## cubic Y₂O₃, N_{O}-Hᵢ, charge +1, spin 1/2, about C1 symmetry, nucleus: Y with 5 O at 2.19 to 2.34 Å, 1 N at 2.40 Å and 1 H at 2.66 Å, 2.4 Å from the atom with the most spin
DD-PBE0 on HSE06 geometries results
remark: this charge is never the stable one; the isotropic part lacks core polarization
⁸⁹Y Fermi contact coupling a_iso: 5.00 MHz
anisotropic ⁸⁹Y hyperfine parameter b (A∥ = a + 2b): -0.89 MHz